DFT results

Compound & Space group & Case & Theory & Average nearest-neighbor distance ⟨d$_{NN}$⟩ [Å] & Thickness between the outermost atoms [Å] & Mean spacing of neighbouring layers [Å] \\
\hline
BiSb3Te6 & Cm & sheet, 3 layers & PBE+D3(BJ) & 3.029 & 27.58 & 10.07 \\